Computed values

Q: What does DFT-PBEsol give for GdYTe2 (space group P-6m2) (+1.2% biaxial strain in the (11-20) plane)?
A: The lattice strain perpendicular to the (11-20) planes is -0.977 %.

Q: What does DFT-r2SCAN give for 2H-aluminum monophosphide ((11-20)-plane biaxial strain: -2.4%)?
A: The lattice strain perpendicular to the (11-20) planes is 1.747 %.